Computed values

Compound  System  Functional  Remark  Result
otherwise H-saturated Si(001)(2×1)  reaction NH3(g) → NH2* + H* (dissociative adsorption) at the two atoms of one dimer (bare Si and bare Si), surface supercell of 2.36 nm²  HSE06-D3(BJ)//r2SCAN+rVV10 with a ωB97M-V cluster correction  not checked against measurements  pre-reaction adsorption energy, negative when bound -1.47 eV; reaction energy from separated reactants to product -2.50 eV
a-SiO2 with 4.1 surface OH sites per nm²  etch step (*O)2Si(OH)2 + H2O(g) → (*O)Si(OH)3 + *OH (H2O breaking the Si-O back bond; once the site has reacted with 1 H2O), surface Si with pre-reaction bonds to O of 1.61, 1.63, 1.63 and 1.63 Å, of which the 1.63 Å one breaks, lateral cell area 1.45 nm²  rev-vdW-DF2//r2SCAN+rVV10  not checked against measurements; one patch of a glass that a learned potential made; one site of one small amorphous model; the surface is metastable, as it has a lower form  initial-state adsorption energy Ead (negative for binding) -0.73 eV; product energy relative to the separated reactants -0.22 eV; net energy change from non-interacting reactants to product at the preferred site among those tested -0.39 eV